Calculated properties

## VWSi2 (Pmmm)
LDA results
transverse sound velocity vt of the polycrystalline aggregate: 3.237 km/s
elastic Debye temperature θD: 455.6 K

## Ag5NS4Cl2 (Amm2, #38)
PBEsol results
transverse sound velocity vt of the polycrystalline aggregate: 1.595 km/s
elastic Debye temperature θD: 201.4 K

## YSc2In2N5 (P1, #1)
SevenNet-l3i5 (machine-learned potential) results
transverse sound velocity vt of the polycrystalline aggregate: 3.787 km/s
elastic Debye temperature θD: 536.3 K

## CaZrC4 (P2/m), P-1 order with 67% unlike pairs
PET-OMat-S (machine-learned potential) results
remark: doubtful
transverse sound velocity vt of the polycrystalline aggregate: 3.289 km/s
elastic Debye temperature θD: 468.3 K